DFT (PBEsol) predicts that a film with its surfaces parallel to the (100) planes of AgAl (~9 Å thick ({110} of the parent cubic lattice)) has a unit cell dimension a of 2.853 Å, a unit cell dimension b of 16.05 Å, an average nearest-neighbor distance ⟨d<sub>NN</sub>⟩ of 2.734 Å and a distance between the outermost atomic planes of 7.009 Å.